Computed values

the reaction Ir(EtCp)(chd)* → Ir(EtCp)* + chd* on Ir(111) precovered with 7.4 O per nm², 1.61 nm² cell, chd: 1,3-cyclohexadiene by harmonic transition-state theory on r2SCAN+rVV10//rev-vdW-DF2 (remark: the same calculation in rev-vdW-DF2 missed its lab check on clean surfaces' barriers; any barrier to entering the layer is left out; DFT didn't follow the whole path; may be too fast, as any rise to the separated fragments isn't counted) → log10 of the reactive sticking probability at 300 °C, assuming no blocking by the layer -3.8
the reaction Ru(Me-amd)2(CO)2* → Ru(Me-amd)(CO)2* + Me-amd* on Ru(0001) precovered with 12.6 Si per nm², 1.59 nm² cell, Me-amd: N,N'-dimethylacetamidinate by harmonic transition-state theory on rev-vdW-DF2 (remark: this method missed its lab check on clean surfaces' barriers; the layer has a lower arrangement that the search missed; the surface itself rearranges; the search may have missed a lower arrangement of the layer; the path may rise further; only an estimate, as no saddle converged; may be too fast, as any rise to the separated fragments isn't counted) → common logarithm of the reaction probability per molecule striking the surface from the gas at 300 °C -0.1
reaction MoCp(CO)2(NO)* → MoCp(CO)(NO)* + CO* on Mo(321) precovered with 10.8 NH per nm², 1.67 nm² cell by harmonic transition-state theory on RPBE//rev-vdW-DF2 (remark: the saddle has no imaginary mode on a rigid slab; an earlier saddle may be higher; may be too fast, as any rise to the separated fragments isn't counted) → log10 of the reactive sticking probability at 300 °C, assuming no blocking by the layer -22.6
the reaction HCOOH* → COOH* + H* on Rh(211) precovered with 1.7 (EtCp) per nm², 1.78 nm² cell by harmonic transition-state theory on optB88-vdW//rev-vdW-DF2 (remark: the same calculation in rev-vdW-DF2 missed its lab check on clean surfaces' barriers; any barrier to entering the layer is left out) → log10 of the reactive sticking probability at 300 °C, assuming no blocking by the layer 0.0
reaction ScCp2Cl* → Sc(cyclo[CCHCHCHCH])CpCl* + H* on Al/Sc-terminated Al3Sc(111) precovered with 15.3 Al per nm², 2.03 nm² cell by harmonic transition-state theory on RPBE//rev-vdW-DF2 (remark: the surface itself rearranges; may be too fast, as any rise to the separated fragments isn't counted) → common logarithm of the reaction probability per molecule striking the surface from the gas at 300 °C -13.5
the reaction SiH2Cl2* → SiHCl2* + H* on Si-terminated C54-TiSi2(111) precovered with 15.4 F per nm², 1.36 nm² cell by harmonic transition-state theory on rev-vdW-DF2 (remark: this method missed its lab check on clean surfaces' barriers; the layer has a lower arrangement that the search missed; the surface itself rearranges; counts from the reactant's rearranged layer; may include a further rebuilding of the surface; may be too fast, as any rise to the separated fragments isn't counted) → log10 of the reactive sticking probability at 300 °C, assuming no blocking by the layer -13.5